Calculated properties

[r2SCAN+D3(BJ)] SnF2Br2 [Cmmm], +2.4% biaxial strain in the (010) plane, other dimensions held (remark: without LO-TO splitting): top zone-centre optical mode = 339 cm-1
[HSE06@PBE] SnGe2N4 [Imma], (001)-plane biaxial strain: +2%: theoretical direct gap E_g,dir = 1.525 eV
[DFT (LDA)] In2Ge4O11 [P-1]: effective mass of electrons = 0.31 mₑ
[DFT-PBEsol] PbMgFeH6 [F-43m] (remark: doubtful): direction-averaged hole mass m_h (harmonic mean) = 2.537 mₑ
[DFT (LDA)] Nb4Te3SSe4, freestanding sheet (remark: doubtful): work function = 5.2 eV
[SevenNet-l3i5 (machine-learned potential)] MgCdZn2S4 [P3m1], -1.5% [11-20] uniaxial strain: E_strained − E_unstrained = 0.958 meV/atom, σ_uniaxial (tensile > 0) = -0.919 GPa
[DFT-PBE] LaTaSe4 [Cmc21], pressurized to 0.5 GPa: average volume per atom = 26 Å³/atom
[PBEsol+D3(BJ)] Ga8PAs6Sb [Pmm2], -1% biaxial strain in the (001) plane: effective mass of electrons = 0.04 mₑ